Calculated properties

Compound & Case & Functional & Remark & Result \\
\hline
a-InGaZnO4 cooled at a rate of 270 × 10¹² K/s & O atom (bonded to 2 In and 1 Zn at 1.86 to 2.10 Å), quenched structure 8, no defects & r2SCAN with semicore states & such values missed their lab check; a learned potential made the glass & ¹⁷O quadrupole coupling constant (C_Q) 3.87 MHz \\
Ga2O3 (amorphous) & O atom (bonded to 3 Ga; 3.31 Å from the defect) at interstitial H (charge +1; as a hydroxyl; nearest metals Ga at 2.3 Å, Ga at 2.4 Å, Ga at 2.5 Å, Ga at 2.7 Å and Ga at 3.1 Å) & r²SCAN & such values missed their lab check; a learned potential made the glass & ¹⁷O quadrupole coupling constant (C_Q) 5.62 MHz; EFG asymmetry parameter η 0.63 \\
amorphous oxide with a metal composition of In:Ga:Zn = 3:2:1 & O atom (bonded to 1 In and 2 Ga; to 2 Ga without the defect; 3.72 Å from the defect) at an O vacancy (charge +2; the missing O was bonded to 2 In, 1 Ga and 1 Zn; nearest metals Zn at 2.5 Å, In at 2.8 Å, Ga at 2.8 Å, In at 3.3 Å and In at 3.5 Å) & r²SCAN & such values missed their lab check; a learned potential made the glass; includes a lasting rearrangement of the glass & ¹⁷O quadrupole coupling constant (C_Q) 6.61 MHz; EFG asymmetry parameter η 0.35 \\
amorphous oxide with a metal composition of In:Ga:Zn = 1:1:4 & O atom (neighbours Zn at 1.88 Å (which has 3 O), Zn at 2.11 Å (4 O), In at 2.15 Å (6 O), In at 2.21 Å (6 O); 2.75 Å from the defect) at an O vacancy holding one H (charge +1; as H on metal; the missing O was bonded to 1 Ga and 2 Zn; nearest metals Zn at 1.9 Å, Ga at 1.9 Å, Zn at 2.3 Å, Zn at 3.5 Å and In at 3.6 Å) & LAK on r2SCAN geometries & such values missed their lab check; a learned potential made the glass & ¹⁷O quadrupole coupling constant (C_Q) -1.62 MHz; EFG asymmetry parameter η 0.88 \\
amorphous indium-gallium oxide (1:5 In:Ga) & O atom (bonded to 1 In and 2 Ga at 1.84 to 2.13 Å), quenched structure 2, no defects & r²SCAN & such values missed their lab check; a learned potential made the glass & ¹⁷O quadrupole coupling constant (C_Q) 5.41 MHz; EFG asymmetry parameter η 0.63 \\
In2O3 (amorphous) & O atom (bonded to 4 In; 3.31 Å from the defect) at an O vacancy holding one H (charge +1; as H on metal; the missing O was bonded to 4 In; nearest metals In at 2.0 Å, In at 2.5 Å, In at 2.6 Å, In at 3.0 Å and In at 3.7 Å) & r²SCAN & such values missed their lab check; a learned potential made the glass & ¹⁷O quadrupole coupling constant (C_Q) -2.99 MHz; EFG asymmetry parameter η 0.21 \\
amorphous oxide with a metal composition of In:Ga:Zn = 2:1:1 & O atom (bonded to 3 In and 1 Zn; 2.84 Å from the defect) at an O vacancy (charge 0; the missing O was bonded to 4 In; nearest metals In at 1.7 Å, In at 1.9 Å, In at 2.4 Å, In at 2.7 Å and In at 3.6 Å) & LAK on r2SCAN geometries & such values missed their lab check; a learned potential made the glass & ¹⁷O quadrupole coupling constant (C_Q) 2.89 MHz \\
amorphous indium-zinc oxide (2:1 In:Zn) & O atom (bonded to 4 In at 2.12 to 2.27 Å), quenched structure 2, no defects & LAK on r2SCAN geometries & such values missed their lab check; a learned potential made the glass & ¹⁷O quadrupole coupling constant (C_Q) 1.61 MHz \\
amorphous In-Ga-Zn oxide (In:Ga:Zn = 10:1:1) & O atom (bonded to 3 In and 1 Ga; 2.86 Å from the defect) at an O vacancy (charge 0; the missing O was bonded to 4 In; nearest metals In at 1.7 Å, In at 2.3 Å, In at 2.6 Å, In at 2.7 Å and Ga at 3.4 Å) & r²SCAN & such values missed their lab check; a learned potential made the glass; it may ionize in a larger cell & ¹⁷O quadrupole coupling constant (C_Q) 1.10 MHz; EFG asymmetry parameter η 0.82 \\
amorphous oxide with a metal composition of In:Ga:Zn = 2:2:1 & O atom (bonded to 1 In and 2 Ga; 3.97 Å from the defect) at interstitial H (charge -1; as H on metal; nearest metals Zn at 1.7 Å, Ga at 1.7 Å, Ga at 3.1 Å, Ga at 3.4 Å and Zn at 3.5 Å) & HSE06 on r2SCAN geometries & such values missed their lab check; a learned potential made the glass; usually not the lowest form at this charge & ¹⁷O quadrupole coupling constant (C_Q) 5.75 MHz \\
amorphous In-Ga-Zn oxide (In:Ga:Zn = 3:1:2) & O atom (bonded to 2 In and 1 Ga at 1.84 to 2.21 Å), defect-free, quenched sample 2 & r2SCAN with semicore states & such values missed their lab check; a learned potential made the glass; the sign means little, as η is near 1 & ¹⁷O quadrupole coupling constant (C_Q) -3.60 MHz \\
amorphous In-Ga-Zn oxide (In:Ga:Zn = 4:2:3) & O atom (bonded to 2 In and 2 Zn; 3.04 Å from the defect) at an O vacancy holding one H (charge +1; as H on metal; the missing O was bonded to 3 In and 1 Zn; nearest metals In at 2.1 Å, In at 2.3 Å, Zn at 2.4 Å, In at 2.7 Å and Zn at 3.1 Å) & r²SCAN & such values missed their lab check; a learned potential made the glass & ¹⁷O quadrupole coupling constant (C_Q) 2.48 MHz; EFG asymmetry parameter η 0.07 \\
amorphous oxide with a metal composition of In:Ga:Zn = 5:1:3 & O atom (bonded to 2 In and 2 Zn; 2.70 Å from the defect) at interstitial H (charge -1; as H on metal; nearest metals Zn at 1.7 Å, In at 2.0 Å, In at 3.0 Å, Zn at 3.1 Å and In at 3.5 Å) & LAK on r2SCAN geometries & such values missed their lab check; a learned potential made the glass; usually not the lowest form at this charge & ¹⁷O quadrupole coupling constant (C_Q) 3.42 MHz \\
amorphous Ga-Zn oxide (Ga:Zn = 1:2) & O atom (bonded to 2 Ga and 2 Zn; 3.21 Å from the defect) at an O vacancy (charge +2; the missing O was bonded to 2 Ga and 2 Zn; nearest metals Ga at 2.1 Å, Zn at 2.4 Å, Zn at 2.8 Å, Ga at 3.0 Å and Zn at 3.4 Å) & LAK on r2SCAN geometries & such values missed their lab check; a learned potential made the glass; includes a lasting rearrangement of the glass & ¹⁷O quadrupole coupling constant (C_Q) -4.13 MHz \\
amorphous In-Ga-Zn oxide (In:Ga:Zn = 1:1:2) & O atom (bonded to 1 In and 2 Zn; to 1 In and 3 Zn without the defect; 2.95 Å from the defect) at an O vacancy (charge 0; the missing O was bonded to 2 In and 1 Ga; nearest metals In at 2.0 Å, In at 2.4 Å, Ga at 2.6 Å, Zn at 3.1 Å and In at 3.8 Å) & r²SCAN & such values missed their lab check; a learned potential made the glass & ¹⁷O quadrupole coupling constant (C_Q) 4.05 MHz; EFG asymmetry parameter η 0.83 \\
amorphous indium-zinc oxide (5:1 In:Zn) & O atom (bonded to 2 In and 1 Zn; to 3 In and 1 Zn without the defect; 3.23 Å from the defect) at interstitial H (charge +1; as a hydroxyl; nearest metals Zn at 2.2 Å, In at 2.5 Å, In at 2.5 Å, Zn at 2.7 Å and In at 2.8 Å) & r²SCAN & such values missed their lab check; a learned potential made the glass & ¹⁷O quadrupole coupling constant (C_Q) 4.63 MHz; EFG asymmetry parameter η 0.52 \\
amorphous oxide with a metal composition of In:Ga:Zn = 1:2:1 & O atom (bonded to 2 Ga and 1 Zn; 2.84 Å from the defect) at an O vacancy holding two H (charge +2; as one H on metal and a hydroxyl; the missing O was bonded to 1 In, 2 Ga and 1 Zn; nearest metals Zn at 1.8 Å, In at 2.0 Å, Ga at 2.4 Å, Ga at 2.8 Å and Ga at 3.2 Å) & HSE06 on r2SCAN geometries & such values missed their lab check; a learned potential made the glass; includes a lasting rearrangement of the glass & ¹⁷O quadrupole coupling constant (C_Q) 5.92 MHz \\
amorphous In-Ga oxide (In:Ga = 2:1) & O atom (bonded to 3 In and 1 Ga; 2.73 Å from the defect) at an O vacancy holding two H (charge +2; as one H on metal and a hydroxyl; the missing O was bonded to 4 In; nearest metals In at 2.1 Å, In at 2.2 Å, In at 2.3 Å, In at 2.6 Å and In at 3.6 Å) & HSE06 on r2SCAN geometries & such values missed their lab check; a learned potential made the glass & ¹⁷O quadrupole coupling constant (C_Q) 3.08 MHz \\
amorphous oxide with a metal composition of In:Ga:Zn = 2:3:1 & O atom (neighbours Ga at 1.83 Å (which has 4 O), Ga at 1.94 Å (5 O), Zn at 2.25 Å (5 O), In at 2.38 Å (6 O); 2.39 Å from the defect) at an O vacancy (charge +2; the missing O was bonded to 2 Ga and 1 Zn; nearest metals Zn at 1.6 Å, Ga at 2.4 Å, Ga at 2.7 Å, Zn at 3.5 Å and Ga at 3.5 Å) & LAK on r2SCAN geometries & such values missed their lab check; a learned potential made the glass & ¹⁷O quadrupole coupling constant (C_Q) -2.94 MHz; EFG asymmetry parameter η 0.79 \\
amorphous oxide with a metal composition of In:Ga:Zn = 3:1:1 & O atom (bonded to 2 In, 1 Ga and 1 Zn; 3.53 Å from the defect) at interstitial H (charge -1; as a hydroxyl; nearest metals In at 2.5 Å, In at 2.6 Å, In at 2.7 Å, Zn at 2.8 Å and In at 2.8 Å) & r²SCAN & such values missed their lab check; a learned potential made the glass; metals trap two of the electrons, and in HSE06 such forms are almost never as stable as charge +1; includes a lasting rearrangement of the glass & ¹⁷O quadrupole coupling constant (C_Q) 2.33 MHz; EFG asymmetry parameter η 0.89 \\
amorphous gallium-zinc oxide (1:1 Ga:Zn) & O atom (bonded to 1 Ga and 2 Zn at 1.83 to 1.95 Å), quenched structure 2, no defects & r2SCAN with semicore states & such values missed their lab check; a learned potential made the glass & ¹⁷O quadrupole coupling constant (C_Q) 3.67 MHz \\
amorphous oxide with a metal composition of In:Ga:Zn = 1:3:2 & O atom (bonded to 1 In, 1 Ga and 1 Zn; 2.75 Å from the defect) at an O vacancy holding two H (charge +2; as one H on metal and a hydroxyl; the missing O was bonded to 2 Ga and 1 Zn; nearest metals Ga at 1.9 Å, Ga at 2.0 Å, Zn at 2.9 Å, Ga at 3.3 Å and Ga at 3.3 Å) & HSE06 on r2SCAN geometries & such values missed their lab check; a learned potential made the glass & ¹⁷O quadrupole coupling constant (C_Q) 5.37 MHz \\
amorphous oxide with a metal composition of In:Ga:Zn = 4:1:1 & O atom (bonded to 4 In; 3.62 Å from the defect) at interstitial H (charge -1; as a hydroxyl; nearest metals Ga at 2.4 Å, In at 2.6 Å, In at 2.7 Å, In at 2.8 Å and In at 3.2 Å) & r²SCAN & such values missed their lab check; a learned potential made the glass; metals trap two of the electrons, and in HSE06 such forms are almost never as stable as charge +1; includes a lasting rearrangement of the glass & ¹⁷O quadrupole coupling constant (C_Q) -2.24 MHz; EFG asymmetry parameter η 0.25 \\
amorphous gallium-zinc oxide (5:1 Ga:Zn) & O atom (bonded to 2 Ga and 1 Zn at 1.81 to 2.01 Å), quenched structure 2, no defects & LAK on r2SCAN geometries & such values missed their lab check; a learned potential made the glass & ¹⁷O quadrupole coupling constant (C_Q) 4.02 MHz \\